{"formula": "nickel gallium oxide Ni₂GaO₄", "sg": "Imma, orthorhombic", "xc": "r2SCAN+U", "formation enthalpy [eV atom⁻¹]": -1.42}
{"formula": "Tl₂W₆Te₃S₃", "sg": "P-62m, hexagonal", "xc": "r2SCAN", "formation enthalpy [eV atom⁻¹]": -0.31}
{"formula": "sodium manganese oxide Na₄Mn₂O₅", "sg": "Fddd, orthorhombic", "xc": "r2SCAN", "current spin polarization along the optimal direction [%]": 0.0, "maximum altermagnetic splitting ΔE_max [eV]": 0.00, "average altermagnetic spin splitting [eV]": 0.000, "energy of the lowest non-altermagnetic order relative to the lowest altermagnetic order [meV per magnetic atom]": -0.1}
{"formula": "PbB₂O₃F₂", "sg": "P31m, trigonal", "xc": "PBEsol", "net magnetic moment μ [μB per atom]": 0.00}
{"formula": "Cs2Hg3Ge2Te8", "sg": "C2", "xc": "r2SCAN+rVV10", "cell volume per atom [Å³/atom]": 39.1}
{"formula": "radium lutetium copper selenide RaLuCuSe₃", "sg": "C2/m, monoclinic", "xc": "r2SCAN", "calculated band gap Eg [eV]": 1.23}
{"formula": "Th3NiRu2", "sg": "Cmcm", "xc": "r2SCAN", "formation enthalpy [eV atom⁻¹]": -0.52}
{"formula": "manganese chromium titanium oxide MnCrTiO₄", "sg": "P4₁, tetragonal", "xc": "r2SCAN+U", "E(lowest non-FM order) − E(FM) [meV per magnetic atom]": -35}
{"formula": "V₂MoO₆F₄", "sg": "P2₁, monoclinic", "xc": "r2SCAN+rVV10", "energy above the convex hull of competing phases [meV per atom]": 39, "electronic density of states at the Fermi level N(EF) [per eV per atom]": 0.11}
{"formula": "SrZnGe", "sg": "P-6m2", "xc": "r2SCAN", "energy above the convex hull of competing phases [meV per atom]": 20, "electronic density of states at the Fermi level N(EF) [per eV per atom]": 0.28}
{"formula": "lithium nickel vanadium oxide LiNiVO₄", "sg": "Imma, orthorhombic", "xc": "r2SCAN+U", "net magnetic moment μ [μB per atom]": 0.00}
{"formula": "europium yttrium silver selenide Eu₂YAgSe₄", "sg": "I4/mmm, tetragonal", "xc": "r2SCAN", "crystallographic density Dx [g/cm^3]": 6.36, "energy above the convex hull of competing phases [meV per atom]": 41, "crystal binding energy relative to isolated atoms [eV atom⁻¹]": 4.52, "electronic density of states at the Fermi level N(EF) [per eV per atom]": 0.09}
{"formula": "strontium cobalt rhenium oxide Sr₄CoRe₂O₁₂", "sg": "R-3m, rhombohedral", "xc": "r2SCAN+U", "largest atom-resolved magnetic moment [μ_B]": 2.62, "saturation magnetic polarisation Js [T]": 0.00, "E(lowest non-FM order) − E(FM) [meV per magnetic atom]": -1}
{"formula": "Ir2MnAl", "sg": "R-3m", "case": "transition: Néel", "xc": "r2SCAN linear response", "linear-response MFA antiferromagnetic transition temperature T_N [K]": 535}
{"formula": "SbNH₃Cl₇", "sg": "R3, rhombohedral", "xc": "r2SCAN+D4", "formation enthalpy [eV atom⁻¹]": -0.68}
{"formula": "iron fluoride FeF₃", "sg": "R32, rhombohedral", "xc": "PBE+U", "formation enthalpy [eV atom⁻¹]": -2.61, "lab value": "FeF3 (trigonal, R-3c): formation enthalpy -1042 kJ/mol, or -2.7 eV/atom"}